With AM05, we obtain for PtAl (Pm-3m) (on the lattice of PtCu) (remark: without LO-TO splitting) a maximum zone-center phonon frequency (no LO-TO splitting) of 289 cm⁻¹.
Calculations on BaRh<sub>2</sub>As<sub>2</sub> (I4/mmm) (using the BaRh<sub>2</sub>P<sub>2</sub> cell parameters) with PBEsol (remark: without LO-TO splitting) yield a maximum zone-center phonon frequency (no LO-TO splitting) of 288 cm⁻¹.
Calculations on In4BAs4Sb (R3m) with PBEsol (remark: without LO-TO splitting) yield a maximum zone-center phonon frequency (no LO-TO splitting) of 602 cm⁻¹.
With PET-OMat-S (machine-learned potential), we obtain for RbAuS<sub>2</sub> (Pmmm) (remark: without LO-TO splitting) a maximum zone-center phonon frequency (no LO-TO splitting) of 318 cm⁻¹.
Calculations on Cs<sub>2</sub>PdSe<sub>2</sub> (Immm) with r2SCAN (remark: without LO-TO splitting) yield a maximum zone-center phonon frequency (no LO-TO splitting) of 227 cm⁻¹.
With PBEsol, we obtain for ordered Mg<sub>0.5</sub>Zn<sub>0.5</sub>O (I4<sub>1</sub>/amd) (remark: without LO-TO splitting) a maximum zone-center phonon frequency (no LO-TO splitting) of 493 cm⁻¹.
Calculations on Ba<sub>3</sub>MgO (Pm-3m) (biaxially strained by +2% in the (001) plane) with SevenNet-0 (machine-learned potential) (remark: without LO-TO splitting) yield a maximum zone-center phonon frequency (no LO-TO splitting) of 172 cm⁻¹.
Calculations on ordered Ge<sub>0.6</sub>Si<sub>0.4</sub> (I4<sub>1</sub>/amd) with optB88-vdW (remark: without LO-TO splitting) yield a maximum zone-center phonon frequency (no LO-TO splitting) of 448 cm⁻¹.
Calculations on NbNiCuAl (P-6m2) with PBEsol (remark: without LO-TO splitting) yield a maximum zone-center phonon frequency (no LO-TO splitting) of 372 cm⁻¹.
With PBEsol, we obtain for NaKS (F-43m) (remark: without LO-TO splitting) a maximum zone-center phonon frequency (no LO-TO splitting) of 192 cm⁻¹.
Calculations on In6As5Sb (P3m1) with r2SCAN (remark: without LO-TO splitting) yield a maximum zone-center phonon frequency (no LO-TO splitting) of 227 cm⁻¹.
Calculations on InAlSe<sub>2</sub>Te (Cm) (biaxially strained by +0.8% in the (001) plane) with r2SCAN+D3(BJ) (remark: without LO-TO splitting) yield a maximum zone-center phonon frequency (no LO-TO splitting) of 317 cm⁻¹.